## amorphous InGaZnO$_{4}$ surface carrying 6.9 × 10¹⁴ OH/cm², band of the torsion of OH bonded to Ga (mixed with the bend of OH bonded to In and Zr; 2 modes per cell) at the reacting site after the step O-ZrCl3* + H2O → O-ZrCl2(OH)* + HCl (earlier: ZrCl4 binds at O-H and loses Cl as HCl), 1.2 nm² per periodic cell
r²SCAN+rVV10 results
remark: one small patch, and a learned potential made the glass; other bonds also changed, which the equation doesn't show; the product may have lower forms
relative contribution of the named vibration to the band: 39 %